When tungsten incorporated on the tin sublattice (W_Sn) in rutile SnO2 (charge +1, spin 1/2, about D2h symmetry, nucleus: W with 6 O at 1.95 to 1.99 Å, part of the defect and with the most spin) is calculated with PBEsol on HSE06 geometries (remark: transition-metal guests' couplings missed their lab check; sensitive to the k-mesh; much of the isotropic part may be the PAW potential's error; the PAW potential made test molecules' isotropic parts too large; the orbital term is left out, and may be large; the isotropic part lacks core polarization), the A_iso(¹⁸³W) is -29.9 MHz.

We ran PBEsol on HSE06 geometries on a pair made of tin incorporated on the hafnium sublattice and tungsten incorporated on the hafnium sublattice (Sn_Hf–W_Hf) in monoclinic HfO2 (space group P21/c) (charge 0, spin 1, about C1 symmetry, nucleus: W with 7 O at 2.02 to 2.19 Å, part of the defect and with the most spin) (remark: transition-metal guests' couplings missed their lab check; much of the isotropic part may be the PAW potential's error; the PAW potential made test molecules' isotropic parts too large; the orbital term is left out, and may be large; the isotropic part lacks core polarization) and found that its A_iso(¹⁸³W) is -107 MHz.